[LAK on r²SCAN geometries] amorphous InGaZnO4, O atom (bonded to 1 In, 1 Ga and 2 Zn; to 2 In and 2 Zn without the defect; 3.71 Å from the defect) at an O vacancy holding one H (charge -1; as H on metal; the missing O was bonded to 2 In, 1 Ga and 1 Zn; nearest metals In at 2.1 Å, Ga at 2.1 Å, Zn at 2.2 Å, In at 2.3 Å and Zn at 3.3 Å) (remark: such values missed their lab check; a learned potential made the glass; it may ionize in a larger cell; metals trap two of the electrons, and in HSE06 such forms are almost never as stable as charge +1): ¹⁷O quadrupolar coupling constant C_Q = -1.86 MHz